DFT results

| Compound | Space group | Case | Functional | Remark | Surface energy [J/m²] |
|---|---|---|---|---|---|
| Ag3La5 (110) surface | P4/mmm | thickness t = 8.0 Å | r2SCAN | - | 0.76 |
| AuCa2Pt (010) surface | Amm2 | thickness t = 7.8 Å | r2SCAN+D3(BJ)-ATM | - | 1.07 |
| BaSiF6 | Fm-3m | (001) surface, 12.8 Å film | SevenNet-0 (machine-learned potential) | - | 0.28 |
| Al6MnSi2 (10-10) surface | P-62m | thickness t = 11.8 Å | SevenNet-0 (machine-learned potential) | - | 0.55 |
| Al2CaZn2 (100) surface | I4/mmm | thickness t = 8.2 Å | PET-OMat-S (machine-learned potential) | - | 0.91 |
| BaAgF6 | C2/m | (010) surface, 11.5 Å film | SevenNet-0 (machine-learned potential) | doubtful | 0.10 |
| Ta3Au | P4/mmm | (110) surface, 7.1 Å film | PBEsol | - | 2.37 |
| LuNbO6Sr2 (010) surface | P21/c | thickness t = 5.8 Å | r2SCAN | - | 1.16 |
| CoNiTiZn (110) surface | F-43m | thickness t = 4.1 Å | PBEsol | - | 2.06 |
| Cu6La2P3 (10-10) surface | P-62m | thickness t = 18.5 Å | BEEF-vdW | doubtful: it includes the strain energy of another functional's geometry | 1.01 |
| Y3Pd2Sn3 | P-62m | (10-10) surface, 6.5 Å film | r2SCAN+SOC | doubtful: it includes the strain energy of another functional's geometry | 1.34 |
| Ta5W (010) surface | Cmmm | thickness t = 20.8 Å | PBEsol | - | 2.65 |
| ThCr2Si2-type SrCo2Si2 | I4/mmm | (100) surface, 7.8 Å film | HSE06 | doubtful: it includes the strain energy of another functional's geometry | 1.60 |
| Ca5Zn4Ge | P4/mmm | (110) surface, 7.6 Å film | HSEsol | doubtful: it includes the strain energy of another functional's geometry | 0.76 |
| SrRuPb2O6 | P21/c | (001) surface, 16.6 Å film | PBEsol | - | 0.63 |
| Br6Ca2Pb (10-10) surface | P-31m | thickness t = 18.9 Å | SG4 | doubtful: it includes the strain energy of another functional's geometry | 0.29 |
| Al3As2P (100) surface | I-4m2 | thickness t = 7.9 Å | PBEsol | - | 0.85 |
| Cu2In3Mg3Rh (10-10) surface | P-62m | thickness t = 19.7 Å | BLYP | doubtful: it includes the strain energy of another functional's geometry | 0.57 |
| Co2Cu3Ni2 (10-11) surface | R-3m | thickness t = 8.5 Å | r2SCAN | - | 2.16 |
| HgK2SeTe (100) surface | P21/m | thickness t = 15.9 Å | HSE06 | - | 0.10 |
| PdTiZr (101) surface | P4/mmm | thickness t = 12.2 Å | r2SCAN+D3(BJ)-ATM | - | 2.27 |
| C2Nb4SSn (11-20) surface | P-6m2 | thickness t = 8.1 Å | PET-OMat-S (machine-learned potential) | - | 1.94 |
| ErSiTi (100) surface | P4/nmm | thickness t = 4.0 Å | PET-OMat-S (machine-learned potential) | - | 1.45 |
| PRbZn (11-20) surface | P-6m2 | thickness t = 6.1 Å | HSE06 | - | 0.45 |
| ordered YTe0.5Se0.5 (110) surface | P4mm | thickness t = 11.6 Å | HSE06 | doubtful: it includes the strain energy of another functional's geometry | 0.31 |
| AuCaInMg (110) surface | C2/m | thickness t = 4.1 Å | r2SCAN+SOC | - | 0.88 |
| GaNO2Zn2 (100) surface | Cmc21 | thickness t = 4.8 Å | LDA | doubtful: it includes the strain energy of another functional's geometry | 1.07 |
| Rh2Ta (001) surface | Pnma | thickness t = 12.3 Å | PBEsol | - | 2.53 |
| Li3Ni2O6Sb (010) surface | C2/m | thickness t = 8.9 Å | r2SCAN+rVV10 | - | 1.57 |
| C2CaCoFe (100) surface | I-4m2 | thickness t = 8.5 Å | LDA | doubtful: it includes the strain energy of another functional's geometry | 2.59 |
| Al4Cu2Ti3 (001) surface | C2/m | thickness t = 13.5 Å | LDA | doubtful: it includes the strain energy of another functional's geometry | 2.02 |
| LaPt (100) surface | Cmcm | thickness t = 7.9 Å | r2SCAN | - | 1.14 |